Crystal & Case & Functional & Remark & Result \\
\hline
Al substituting for Ti at the coincidence interface of C54 TiSi$_{2}$(001) with Si-terminated 3C-SiC(111) & one solute in every 0.59 nm², 3:7 surface cells coincident, 10.7° twist, SiC lattice strained by 1.6% and 1%, axes ordered from a (shortest) to c (longest) & PBEsol & the same calculation in r2SCAN missed its lab check; an idealized interface, with no sites tried inside the SiC; includes a transfer of charge that parted faces wouldn't have & free-surface minus interface segregation energy per solute atom (Rice-Wang, negative = embrittling), with the solute on the SiC fracture surface -1.35 eV \\
hexagonal MoS$_{2}$ (2H, P63/mmc) with 6.25% Sb occupancy of the S site (2.3×10²¹ Sb atoms/cm³) & periodically doped bulk layered solid, neutral dopants, cell held at the pristine r2SCAN+rVV10 size and shape, no spin-orbit interaction & HSE06 on r²SCAN+rVV10 geometries & not checked against measurements; unreliable, as the coarse k-mesh may polarize the carriers falsely; its carriers just fill a band of the ordered array, and might be free in a random alloy & net magnetic moment per dopant 0.86 μB; local magnetization on Sb 0.18 μB; magnetic moment on the ligands of Sb 0.27 μB \\